compound	case	functional	remark	result
amorphous 4:2:3 indium-gallium-zinc oxide	O atom (bonded to 2 In and 2 Zn; 3.07 Å from the defect) at interstitial H (charge -1; as H on metal; nearest metals In at 1.8 Å, In at 2.2 Å, Zn at 2.4 Å, In at 2.5 Å and In at 3.1 Å)	LAK on r²SCAN geometries	such values missed their lab check; a learned potential made the glass; usually not the lowest form at this charge	¹⁷O QCC (C_Q) 2.97 MHz
amorphous indium gallium oxide with an atomic In:Ga ratio of 3:1	O atom (bonded to 3 In; 2.85 Å from the defect) at an O vacancy holding two H (charge +2; as one H on metal and a hydroxyl; the missing O was bonded to 1 In and 2 Ga; nearest metals Ga at 1.7 Å, Ga at 2.2 Å, In at 2.4 Å, In at 3.2 Å and Ga at 3.4 Å)	HSE06 on r²SCAN geometries	such values missed their lab check; a learned potential made the glass; includes a lasting rearrangement of the glass	¹⁷O QCC (C_Q) 5.69 MHz
a-InGaZnO4 at a low density of 5.24 g/cm³	O atom (bonded to 1 Ga and 3 Zn; 3.41 Å from the defect) at an O vacancy (charge 0; the missing O was bonded to 2 Ga and 1 Zn; nearest metals Ga at 1.4 Å, Ga at 1.6 Å, Zn at 2.2 Å, Ga at 3.3 Å and In at 3.3 Å)	r²SCAN	such values missed their lab check; a learned potential made the glass	¹⁷O QCC (C_Q) 2.26 MHz; quadrupolar asymmetry 0.50
amorphous 10:1:1 indium-gallium-zinc oxide	O atom (bonded to 3 In; 2.86 Å from the defect) at an O vacancy holding one H (charge -1; as H on metal; the missing O was bonded to 3 In; nearest metals In at 2.1 Å, In at 2.2 Å, In at 2.4 Å, Ga at 2.9 Å and In at 3.5 Å)	LAK on r²SCAN geometries	such values missed their lab check; a learned potential made the glass; it may ionize in a larger cell; metals trap two of the electrons, and in HSE06 such forms are almost never as stable as charge +1; includes a lasting rearrangement of the glass	¹⁷O QCC (C_Q) 5.48 MHz
amorphous In-Ga-Zn oxide (In:Ga:Zn = 1:3:2)	O atom (bonded to 2 Ga and 1 Zn at 1.85 to 1.98 Å) (the lower in coupling of 2 such), defect-free, quenched sample 1	HSE06 on r²SCAN geometries	such values missed their lab check; a learned potential made the glass	¹⁷O QCC (C_Q) 4.42 MHz
amorphous 1:4:1 indium-gallium-zinc oxide	O atom (bonded to 1 In, 1 Ga and 1 Zn at 1.84 to 2.01 Å), pristine, quenched model 1	r²SCAN	such values missed their lab check; a learned potential made the glass	¹⁷O QCC (C_Q) 5.40 MHz; quadrupolar asymmetry 0.27
amorphous In-Ga-Zn oxide (In:Ga:Zn = 1:1:4)	O atom (bonded to 4 Zn; 2.82 Å from the defect) at an O vacancy holding one H (charge -1; as H on metal; the missing O was bonded to 1 Ga and 3 Zn; nearest metals Ga at 1.7 Å, Zn at 2.0 Å, Zn at 2.5 Å, Zn at 2.6 Å and Zn at 3.3 Å)	HSE06 on r²SCAN geometries	such values missed their lab check; a learned potential made the glass; it may ionize in a larger cell; metals trap two of the electrons, and in HSE06 such forms are almost never as stable as charge +1; includes a lasting rearrangement of the glass; the sign means little, as η is near 1	¹⁷O QCC (C_Q) 2.55 MHz
amorphous Ga2O3	O atom (bonded to 3 Ga; 3.88 Å from the defect) at interstitial H (charge +1; as a hydroxyl; nearest metals Ga at 2.4 Å, Ga at 2.5 Å, Ga at 2.6 Å, Ga at 2.7 Å and Ga at 3.2 Å)	LAK on r²SCAN geometries	such values missed their lab check; a learned potential made the glass	¹⁷O QCC (C_Q) 5.41 MHz
amorphous 5:1:6 indium-gallium-zinc oxide	O atom (bonded to 2 In, 1 Ga and 1 Zn; 2.85 Å from the defect) at interstitial H (charge -1; as H on metal; nearest metals Zn at 1.7 Å, In at 2.0 Å, In at 2.6 Å, Zn at 3.0 Å and Ga at 3.1 Å)	LAK on r²SCAN geometries	such values missed their lab check; a learned potential made the glass; usually not the lowest form at this charge	¹⁷O QCC (C_Q) -2.53 MHz
amorphous 2:2:1 indium-gallium-zinc oxide	O atom (bonded to 1 Ga and 2 Zn at 1.82 to 1.97 Å), pristine, quenched model 6	r²SCAN	such values missed their lab check; a learned potential made the glass	¹⁷O QCC (C_Q) 4.42 MHz; quadrupolar asymmetry 0.54
amorphous 1:3:6 indium-gallium-zinc oxide	O atom (bonded to 1 In, 1 Ga and 2 Zn; 2.61 Å from the defect) at an O vacancy holding two H (charge +2; as one H on metal and a hydroxyl; the missing O was bonded to 1 Ga and 3 Zn; nearest metals Ga at 1.8 Å, Zn at 2.1 Å, Zn at 2.3 Å, Zn at 2.8 Å and Zn at 3.3 Å)	r²SCAN	such values missed their lab check; a learned potential made the glass; the structure isn't a minimum in HSE06; the sign means little, as η is near 1	¹⁷O QCC (C_Q) -2.74 MHz; quadrupolar asymmetry 0.94
amorphous 4:1:1 indium-gallium-zinc oxide	O atom (bonded to 3 In and 1 Zn; 3.22 Å from the defect) at interstitial H (charge +1; as a hydroxyl; nearest metals Ga at 2.4 Å, In at 2.7 Å, In at 2.7 Å, Ga at 2.9 Å and Ga at 3.1 Å)	r²SCAN	such values missed their lab check; a learned potential made the glass	¹⁷O QCC (C_Q) 3.06 MHz; quadrupolar asymmetry 0.49
amorphous 2:1:2 indium-gallium-zinc oxide	O atom (bonded to 2 In and 1 Ga; 2.54 Å from the defect) at interstitial H (charge -1; as H on metal; nearest metals Ga at 1.7 Å, In at 1.9 Å, In at 3.0 Å, Ga at 3.0 Å and In at 3.2 Å)	HSE06 on r²SCAN geometries	such values missed their lab check; a learned potential made the glass; usually not the lowest form at this charge	¹⁷O QCC (C_Q) 3.99 MHz
amorphous In-Zn oxide (In:Zn = 1:1)	O atom (bonded to 2 In and 2 Zn at 1.95 to 2.22 Å), defect-free, quenched sample 1	r²SCAN with semicore states	such values missed their lab check; a learned potential made the glass	¹⁷O QCC (C_Q) 2.82 MHz
amorphous In-Ga-Zn oxide (In:Ga:Zn = 1:2:1)	O atom (bonded to 2 Ga and 1 Zn; to 1 In and 2 Zn without the defect; 3.52 Å from the defect) at interstitial H (charge -1; as a hydroxyl; nearest metals Ga at 2.3 Å, In at 2.4 Å, Ga at 2.6 Å, Zn at 2.6 Å and In at 2.6 Å)	HSE06 on r²SCAN geometries	such values missed their lab check; a learned potential made the glass; metals trap two of the electrons, and in HSE06 such forms are almost never as stable as charge +1; includes a lasting rearrangement of the glass	¹⁷O QCC (C_Q) 5.44 MHz
amorphous In-Ga-Zn oxide (In:Ga:Zn = 2:3:1)	O atom (bonded to 2 Ga and 2 Zn; 3.46 Å from the defect) at an O vacancy holding one H (charge -1; as H on metal; the missing O was bonded to 1 In, 2 Ga and 1 Zn; nearest metals Zn at 1.5 Å, Ga at 1.8 Å, Ga at 2.1 Å, Zn at 2.6 Å and In at 3.6 Å)	r²SCAN	such values missed their lab check; a learned potential made the glass; metals trap two of the electrons, and in HSE06 such forms are almost never as stable as charge +1	¹⁷O QCC (C_Q) -3.23 MHz; quadrupolar asymmetry 0.41